Simulation summary

Crystal & System & Theory & Remark & Result \\
\hline
gaseous butanethiol (BuSH) & C atom (bonded to 2 H, C and S), molecule in isolation & RPBE ΔSCF on r2SCAN+rVV10 geometries & - & binding energy E$_b$ of the carbon 1s level with respect to the vacuum level on a scale anchored to one measured peak 291.21 eV; C 1s chemical shift referenced to the carbon atom bonded to 4 H in the free CH$_4$ molecule 0.37 eV \\
Mo(110)-(2×1) with 0.5 ML of O in threefold hollow sites & C atom (in C4H10Al; bonded to 3 H and C; one of 2 alike) of reacted AlEt3 (split into C4H10Al (on O) and C2H5 (on Mo)), adsorbate coverage of 0.89 per nm² & PBEsol ΔSCF on r2SCAN+rVV10 geometries & its lab check passed, but had no case like this; other products may be lower & C 1s core-electron binding energy (CEBE) from E$_F$ on a scale anchored to one measured line 284.19 eV \\
adsorbate-free Ir(111) & C atom (in C9H15Pt; bonded to 3 C and Pt) of the adsorbed product of the step Pt(MeCp)Me3 → C9H15Pt* + H* (Pt(MeCp)Me3 dissociates at a C-H bond of the ring's methyl), adsorbate coverage of 0.98 per nm² & r2SCAN ΔSCF on r2SCAN+rVV10 geometries & its lab check passed, but had no case like this; the product may have lower forms & C 1s core-electron binding energy (CEBE) from E$_F$ on a scale anchored to one measured line 285.06 eV \\
α-cristobalite SiO$_2$(101) surface with 4.9 F atoms per nm² & C atom (bonded to 3 H and N; one of 2 alike) of intact adsorbed HNMe2, adsorbate coverage of 0.61 per nm² & r2SCAN ΔSCF on r2SCAN+rVV10 geometries & its lab check passed, but had no case like this & C 1s XPS binding energy referred to the vacuum level of the surface before adsorption and calibrated to a single measured peak 292.35 eV \\
gaseous tris(dimethylamido)(isopropyl)tin (Sn(iPr)(NMe2)3) & C atom (bonded to H, 2 C and Sn), molecule in isolation & RPBE ΔSCF on r2SCAN+rVV10 geometries & - & binding energy E$_b$ of the carbon 1s level with respect to the vacuum level on a scale anchored to one measured peak 289.89 eV; C 1s chemical shift referenced to the carbon atom bonded to 4 H in the free CH$_4$ molecule -0.95 eV \\
fluorinated m-HfO$_2$($\bar{1}$11) at a coverage of 18.3 F atoms nm⁻² & C atom (bonded to 3 F and C; one of 2 alike) of intact adsorbed hexafluoroacetylacetone (enol), adsorbate coverage of 0.76 per nm² & HSE06 ΔSCF on r2SCAN+rVV10 geometries & its lab check passed, but had no case like this; the surface is metastable, as it has a lower form; a bond of the surface opens & C 1s XPS binding energy referred to the vacuum level of the surface before adsorption and calibrated to a single measured peak 298.98 eV \\
gaseous tris(acetylacetonato)aluminium (Al(acac)3) & C atom (bonded to O and 2 C; one of 6 alike), molecule in isolation & r2SCAN ΔSCF on r2SCAN+rVV10 geometries & its lab check passed, but lacked some of these elements & binding energy E$_b$ of the carbon 1s level with respect to the vacuum level on a scale anchored to one measured peak 292.11 eV; C 1s chemical shift referenced to the carbon atom bonded to 4 H in the free CH$_4$ molecule 1.27 eV; C 1s XPS shift due to initial-state effects, relative to C with 4 bonded H neighbors in CH$_4$ vapor 2.73 eV; C 1s BE shift due to final-state effects, referenced to C with 4 bonded H neighbors in CH$_4$ vapor -1.46 eV \\
hydroxylated α-Al2O3(0001), with 15.3 bridging OH per nm² & C atom (in C9H17N2Zr; bonded to 3 H and N; one of 4 alike) of the adsorbed product of the step O-H* + ZrCp(NMe2)3 → O-Zr(C5H5)(NMe2)2* + HNMe2, coverage 0.73 per nm² & r2SCAN ΔSCF on r2SCAN+rVV10 geometries & its lab check passed, but had no case like this; the product may have lower forms & C 1s XPS binding energy referred to the vacuum level of the surface before adsorption and calibrated to a single measured peak 289.34 eV \\